{"formula": "low-density amorphous structure of InGaZnO4 at 4.75 grams per cubic centimetre", "case": "Zn atom (bonded to 4 O; 3.75 Å from the defect) at an O vacancy (charge 0; the missing O was bonded to 2 Ga and 1 Zn; nearest metals Ga at 2.1 Å, Ga at 2.4 Å, Zn at 2.6 Å, In at 3.6 Å and In at 3.6 Å)", "xc": "LAK on r2SCAN geometries", "remark": "such values missed their lab check; a learned potential made the glass", "QCC C_Q for Zn-67 [MHz]": 27.1}